formula, symmetry, system, method, result
Ag2Te2Se, C2/m, -, r2SCAN, shortest Te nearest-neighbour distance 2.690 Å; maximum first-shell Te–neighbour separation r_max 2.883 Å
B2AsSb, R3m, -, PBEsol, hole effective mass m_h* harmonically averaged over directions 0.235 m0; Hill shear modulus 101.1 GPa; VRH Young's modulus 236.4 GPa; stiffness matrix element C11 261.4 GPa; stiffness matrix element C12 51.01 GPa
VMn3Ag3Te8, R-3m, -, PBEsol+DMFT, highest long-lived on-site d-electron moment in the paramagnetic (PM) phase 3.646 Bohr magnetons; maximum equal-time d-shell moment 3.783 Bohr magnetons
Ti2NiCo6Si2, P3m1, -, SevenNet-l3i5 (machine-learned potential), average volume per atom 12 Å³ per atom
In2Fe3Si4, Cmcm, -, PBEsol, lowest optical-branch frequency at the BZ center (negative for an imaginary mode) 78.52 cm^-1
Cu2VZrGe4, P4mm, -, r2SCAN, stiffness matrix element C33 200.5 GPa; stiffness matrix element C44 92.12 GPa; Poisson's ratio (Hill) 0.242; longitudinal sound velocity v_l (polycrystalline) 5.656 km/s; shear sound speed (polycrystalline) 3.301 km/s; Debye temperature from elastic constants 439.9 K
NbBi2KO6, C2/m, -, r2SCAN, ρ_calc 6.847 g cm⁻³; average distance from each atom to its closest neighbor 2.098 Å; a-axis length 12.67 Å; cell parameter along the b axis 5.666 Å; length of lattice vector c 9.155 Å; interaxial angle β in the conventional cell 107.5 °
Mg3HgZn4Se8, P3m1, -1% biaxial strain in the (0001) plane, HSE06, theoretical lowest direct bandgap 1.526 eV; strain energy per atom 1.749 meV/atom; average of the two in-plane principal stresses (tension taken as positive) -1.038 GPa